We ran r²SCAN on La2NiAu (Pmc21) and found that its magnitude of CQ(Au) is 293 MHz and its highest NQR transition frequency for Au is 158 MHz.

When tetragonal Rb4AuO4 (I4/m) is calculated with r²SCAN, the magnitude of CQ(Au) is 96.5 MHz and the highest NQR transition frequency for Au is 48.3 MHz.

When orthorhombic LaHgSi (Cmcm) is calculated with r²SCAN, the magnitude of CQ(Hg) is 14.6 MHz, the highest NQR transition frequency for Hg is 7.76 MHz and the (Vxx − Vyy)/Vzz at the Si site is 0.03.

We ran r²SCAN on rhombohedral Np2MnIr3 (R-3m) and found that its magnitude of CQ(Ir) is 455 MHz and its highest NQR transition frequency for Ir is 236 MHz.